Simulation summary

The step running along the [011] direction on the (100) facet of cubic cobalt (space group Fm3̄m, no. 225) (no reconstruction, monolayer-high, from the (7 1̄ 1) vicinal surface with 8.6 Å wide terraces) was studied in LDA on rescaled PBEsol geometries (remark: such dipoles came out smaller than the few measured ones), where its step dipole moment per repeat unit (positive when it reduces the work function) equals 0.070 D.